Simulation summary

[r2SCAN, against HSE06's band edges] Zn4SeS3 (space group R3m), interstitial Ni: donor level below the CBM = 1.41 eV, deepest defect transition level, from the nearer of the VBM and CBM = 1.31 eV
[HSE06+D3] Cl1 H1 O1 Th1 (space group No. 164): E_form = -2.5 eV atom⁻¹
[r2SCAN] Al1 Ba2 Cu2 (space group No. 166): calculated Eg = 0.0 eV
[r2SCAN] LaSbS3 (space group Pna21), (100) surface: specific surface energy = 0.3 J m-2